Sb2Te3 (diantimony tritelluride), sulfur at the tellurium position (3-fold site) in a sheet, 1 in 36 / DFT (r2SCAN) (remark: doubtful) / electron affinity (EA) 4.3 eV
Pt4CuGa in C2/m, (100) surface, 5.5 Å film / optPBE-vdW / WF 5.8 eV
hexagonal AlNbTi in No. 194 / SCAN+rVV10 / volume 17 Å^3/atom
tetragonal Ti2Sr2AsSbOF2 in No. 107 / SevenNet-0 (machine-learned potential) (remark: without LO-TO splitting) / ω_max(Γ) 283 cm-1
monoclinic Sn4Au4SrBa3 in No. 12 / DFT (r2SCAN) (remark: doubtful: it includes the strain energy of another functional's geometry) / heat of formation -0.8 eV/atom
monoclinic Ni2Pt3Fe7 in No. 10, neutral vacancy on the iron sublattice (site 2 of 5), 24-atom cell / N12 / mean density of states in a window of roughly ±0.4 eV centred on EF 1.020 states/eV per atom / spin polarization ratio near the Fermi energy -38.93 % / net spin magnetic moment per cell 39.1 μB / maximum site-projected spin moment 2.740 μB
monoclinic MnAg2F6 in No. 12, oxygen at the fluorine position (site 2 of 2), 8.33% O / DFT (PBEsol) / net spin magnetic moment per cell 5 μB / maximum site-projected spin moment 2.522 μB
Ga3N2P in P3m1, (11-20) surface, 10.2 Å film / r²SCAN+D3(BJ)-ATM / surface energy σ 0.8 J/m2